AlAsS4 (I-4)
functional: DFT-HSE06
theoretical lowest direct bandgap: 3.01 eV
theoretical band gap with SOC: 2.67 eV

YAgCdCl6 (P-31c)
functional: DFT-HSE06
theoretical lowest direct bandgap: 4.30 eV
theoretical band gap with SOC: 4.26 eV

O7P2V (P-1, #2)
functional: DFT-HSE06
theoretical lowest direct bandgap: 2.76 eV

Li6NpO6 (R-3m)
functional: DFT-r2SCAN
theoretical lowest direct bandgap: 2.30 eV
theoretical band gap with SOC: 1.93 eV